Computed values

NaMnCl3 [R-3], +1.5% biaxial strain in the (11-20) plane by DFT-PBEsol → net magnetization 1.00 μB/atom
Pt2CuAl [I4/mmm, No. 139] by DFT-HSE06 → computed band gap 0.00 eV
BaPd2Al3 [P6/mmm] by BLYP (remark: doubtful: it relaxed to a cell whose proportions differ from the given one's by over 8%) → mean atomic volume 21.7 Å3/atom
Ru2Ni3Ag [P4/mmm] by DFT-PBEsol → mean atomic volume 12.4 Å3/atom
MoS3 [Imma, No. 74], +2% biaxial strain in the (001) plane by GFN1-xTB (tight binding) (remark: without LO-TO splitting) → highest optical phonon frequency at Γ 407 1/cm
ordered In0.8Ga0.2As0.8Sb0.2 [I-4m2, No. 119], +0.75% biaxial strain in the (001) plane by PET-OMAD-S (machine-learned potential) → ΔE vs. the undeformed cell 0.643 meV per atom, average of the two in-plane principal stresses (tension taken as positive) 0.476 GPa
Ga2Al2BP5 [R3m, No. 160] by DFT-r2SCAN → heat of formation -0.44 eV/atom
CdSnSe [P3m1] by HISS → lowest q = 0 optical phonon frequency ν_opt (minus sign if imaginary) 47.13 1/cm